1. HgGa2S4 (space group I-4), on the lattice of HgGa2Se4: r²SCAN mean NN distance 2.376 Å, average of the 3 shortest interatomic distances from the S site 2.438 Å
2. MnTa (space group Pmmn): PBE (remark: not the ground state; doubtful) mean NN distance 2.631 Å, lattice parameter c 5.077 Å
3. CdI2, 2D sheet: r²SCAN mean NN distance 3.015 Å, thickness excluding van der Waals radii 3.434 Å, a 4.291 Å, average of the 3 shortest interatomic distances from the I site 3.015 Å
4. Ti2TaVC4 (space group C2/m), -4.5% biaxial (001) strain at constant perpendicular cell length: PBEsol mean NN distance 2.047 Å, shortest center-to-vertex distance in the Ti coordination polyhedron 2.045 Å, maximum distance from Ti to its first-shell neighbors 2.180 Å
5. WRe2S3Se3, 2D sheet, +2% in-plane biaxial strain: PBEsol mean NN distance 2.426 Å, thickness excluding van der Waals radii 3.370 Å, shortest center-to-vertex distance in the W coordination polyhedron 2.416 Å, maximum distance from W to its first-shell neighbors 2.557 Å
6. BN, 2D sheet, +1.5% in-plane biaxial strain: PBEsol mean NN distance 1.468 Å, thickness excluding van der Waals radii 0.000 Å, shortest center-to-vertex distance in the B coordination polyhedron 1.468 Å, maximum distance from B to its first-shell neighbors 1.468 Å
7. Hf4Ni7Ge6 (space group Im-3m), +1.6% uniaxial strain along [001], other dimensions held: r²SCAN mean NN distance 2.522 Å, shortest center-to-vertex distance in the Ge coordination polyhedron 2.439 Å, maximum distance from Ge to its first-shell neighbors 2.514 Å
8. Ga2TeSe, sheet: PBE mean NN distance 2.536 Å, thickness excluding van der Waals radii 4.900 Å, a 3.983 Å, average of the 4 shortest interatomic distances from the Ga site 2.570 Å
9. 24R-SiC (space group R3m), +3% biaxial (0001) strain at constant perpendicular cell length: PBEsol mean NN distance 1.903 Å, shortest center-to-vertex distance in the C coordination polyhedron 1.901 Å, maximum distance from C to its first-shell neighbors 1.934 Å
10. WSn2S6, sheet: PBE mean NN distance 2.501 Å, thickness excluding van der Waals radii 3.313 Å, a 3.466 Å, lattice parameter b 18.92 Å, average of the 6 shortest interatomic distances from the Sn site 2.672 Å
11. Zr2Au2In (space group P4/mbm), constrained to the Zr2Ni2In lattice: PBE mean NN distance 2.669 Å, average of the 9 shortest interatomic distances from the Au site 2.734 Å
12. B2 NbRu (space group Pm-3m), constrained to the HfRu lattice: LDA mean NN distance 2.754 Å, average of the 8 shortest interatomic distances from the Nb site 2.754 Å
13. W3Mo (space group P2/m), +3% shear deformation between [001] and [010]: PBEsol mean NN distance 2.695 Å, shortest center-to-vertex distance in the Mo coordination polyhedron 2.693 Å, maximum distance from Mo to its first-shell neighbors 2.765 Å
14. Ti2ZrSnO8 (space group I-4), uniaxially strained by +2.4% along [001], zero transverse strain: PBEsol mean NN distance 1.896 Å, shortest center-to-vertex distance in the Ti coordination polyhedron 1.845 Å, maximum distance from Ti to its first-shell neighbors 1.865 Å
15. ZrHfCN (space group R3m), constrained to the ZrTaCN lattice: PBE mean NN distance 2.262 Å, average of the 6 shortest interatomic distances from the Hf site 2.259 Å
16. In2TeS (space group Fmmm), +2.4% shear strain between [100] and [010]: LDA mean NN distance 2.772 Å, shortest center-to-vertex distance in the Te coordination polyhedron 2.791 Å, maximum distance from Te to its first-shell neighbors 2.791 Å
17. SnSe2 (space group I-42d), constrained to the GeSe2 lattice: PBE mean NN distance 2.554 Å, average of the 4 shortest interatomic distances from the Sn site 2.554 Å
18. Ge2STe (space group R3m), +1.5% biaxial strain in the (10-10) plane, other dimensions held: PBEsol mean NN distance 2.692 Å, shortest center-to-vertex distance in the Ge coordination polyhedron 2.581 Å, maximum distance from Ge to its first-shell neighbors 2.926 Å
19. GeSiO4 (space group Cmmm), +2% biaxial (001) strain at constant perpendicular cell length: PBEsol mean NN distance 1.836 Å, shortest center-to-vertex distance in the O coordination polyhedron 1.812 Å, maximum distance from O to its first-shell neighbors 1.979 Å
20. Mn2PtNi5 (space group Cmmm), +2% uniaxial strain along [100], other dimensions held: PBEsol mean NN distance 2.506 Å, shortest center-to-vertex distance in the Ni coordination polyhedron 2.484 Å, maximum distance from Ni to its first-shell neighbors 2.642 Å
21. MnMoS3 (space group P21/m), constrained to the TiMoS3 lattice: PBEsol mean NN distance 2.325 Å, average of the 6 shortest interatomic distances from the Mn site 2.365 Å
22. SnSi4C (space group P3m1), +1.6% biaxial (0001) strain at constant perpendicular cell length: r²SCAN mean NN distance 2.205 Å, shortest center-to-vertex distance in the Si coordination polyhedron 1.911 Å, maximum distance from Si to its first-shell neighbors 2.586 Å
23. AlInSeTe2, 2D sheet, constrained to the SbInSeTe2 lattice: PBEsol mean NN distance 2.808 Å, thickness excluding van der Waals radii 6.293 Å, average of the 6 shortest interatomic distances from the Al site 2.812 Å
24. Ca2ScSbO6 (space group I4/m), on the lattice of Ca2ScVO6: PBEsol mean NN distance 2.031 Å, average of the 6 shortest interatomic distances from the Sb site 1.942 Å
25. Mo2SSe3 (space group P-6m2), -1.5% biaxial (0001) strain at constant perpendicular cell length: PBE+D3(BJ) mean NN distance 2.476 Å, shortest center-to-vertex distance in the Mo coordination polyhedron 2.401 Å, maximum distance from Mo to its first-shell neighbors 2.519 Å
26. FeB2N3 (space group R32), -2.4% biaxial (0001) strain at constant perpendicular cell length: rev-vdW-DF2 mean NN distance 1.490 Å, shortest center-to-vertex distance in the Fe coordination polyhedron 1.747 Å, maximum distance from Fe to its first-shell neighbors 1.747 Å
27. TiBiSc2O6 (space group R3), constrained to the TiBiFe2O6 lattice: PBEsol mean NN distance 1.997 Å, average of the 6 shortest interatomic distances from the Sc site 2.067 Å
28. SnI2, 2D sheet, constrained to the PbI2 lattice: PBE mean NN distance 3.237 Å, thickness excluding van der Waals radii 3.591 Å, average of the 6 shortest interatomic distances from the Sn site 3.237 Å
29. In3Ga2SbN6 (space group P3m1), on the lattice of In3Ga2AlN6: PBE mean NN distance 2.021 Å, average of the 4 shortest interatomic distances from the Sb site 2.226 Å
30. TiGeO4 (space group P21/c), uniaxially strained by -4.5% along [100], zero transverse strain: PBEsol mean NN distance 1.868 Å, shortest center-to-vertex distance in the O coordination polyhedron 1.845 Å, maximum distance from O to its first-shell neighbors 1.931 Å
31. W4MoN5 (space group P-6m2), +2% biaxial (0001) strain at constant perpendicular cell length: PBEsol mean NN distance 2.194 Å, shortest center-to-vertex distance in the N coordination polyhedron 2.165 Å, maximum distance from N to its first-shell neighbors 2.242 Å
32. SbSeBr (space group Pnma), constrained to the SbSBr lattice: PBE+D3(BJ) mean NN distance 2.755 Å, average of the 3 shortest interatomic distances from the Se site 2.717 Å